methylated amorphous SiO2 (a model of SiOCH), with 2.8 Si-CH3 and 1.4 OH per nm², reaction Ru(tmm)(CO)3 → Ru(tmm)(CO)2* + CO (Ru(tmm)(CO)3 = tricarbonyl(trimethylenemethane)ruthenium) at a full inhibitor layer of HCOOH (bound by HCOOH + OH* → CHO2* + H2O; 1.4 per nm²), less one molecule per cell,, 1.45 nm² cell by optB88-vdW//r²SCAN+rVV10 (remark: not checked against measurements; an unconfirmed saddle; one patch of a glass that a learned potential made; the slab may have a lower form) => transition-state energy relative to the separated reactants 1.03 eV, surface reaction barrier starting from the adsorbed state 1.71 eV, inhibitor-induced shift in transition-state energy (inhibited minus uninhibited surface, each at its best site) 0.09 eV
non-crystalline Si<sub>3</sub>N<sub>4</sub> with 4.3 surface NH<sub>2</sub> and 4.3 surface NH per square nanometer, reaction N-H* + Ru(tmm)(CO)3 → N-Ru(CO)3(tmm·H)* (Ru(tmm)(CO)3 = tricarbonyl(trimethylenemethane)ruthenium) at a full inhibitor layer of benzenethiol (bound by PhSH + NH2* → C6H5S* + NH3; 3.4 per nm²), 1.16 nm² cell by ωB97M-V//r²SCAN+rVV10 (remark: not checked against measurements; from a constrained structure, not a true saddle; its edge-sharing tetrahedra may be unusually reactive; one patch of a glass that a learned potential made; the slab has a lower form) => transition-state energy relative to the separated reactants 3.70 eV, surface reaction barrier starting from the adsorbed state 4.28 eV, inhibitor-induced shift in transition-state energy (inhibited minus uninhibited surface, each at its best site) 3.15 eV
Ru (0001), bare, reaction Ru(cymene)(chd) → Ru(cymene)* + chd* (Ru(cymene)(chd) = (1,3-cyclohexadiene)(p-cymene)ruthenium), 1.01 nm² cell by RPBE//r²SCAN+rVV10 (remark: r2SCAN+rVV10 missed its lab check on barriers; a higher saddle may lie on the way; crowded by its periodic images) => transition-state energy relative to the separated reactants 1.60 eV, max ΔE‡ from a minimum on the path 0.38 eV
amorphous Al2O3 with 7.2 OH per nm², reaction O-H* + MoCp2H2 → O-MoH2(C5H5)* + CpH (MoCp2H2 = bis(cyclopentadienyl)dihydridomolybdenum) at a full inhibitor layer of aniline (bound by aniline + OH* → C6H6N* + H2O; 4.5 per nm²), 1.11 nm² cell by HSE06-D3(BJ)//r²SCAN+rVV10 (remark: not checked against measurements; from a constrained structure, not a true saddle; one patch of a glass that a learned potential made; the slab has a lower form) => transition-state energy relative to the separated reactants 7.13 eV, surface reaction barrier starting from the adsorbed state 7.67 eV, inhibitor-induced shift in transition-state energy (inhibited minus uninhibited surface, each at its best site) 6.48 eV
W (110), bare, reaction MoCl5 → MoCl4* + Cl* at a full inhibitor layer of trimethoxy(phenyl)silane (bound by SiPh(OMe)3 → SiC9H13O3* + ½ H2; 1.3 per nm²), less one molecule per cell,, 1.48 nm² cell by optB88-vdW//r²SCAN+rVV10 (remark: not checked against measurements; an unconfirmed saddle) => transition-state energy relative to the separated reactants -6.07 eV, surface reaction barrier starting from the adsorbed state 0.12 eV, inhibitor-induced shift in transition-state energy (inhibited minus uninhibited surface, each at its best site) -0.07 eV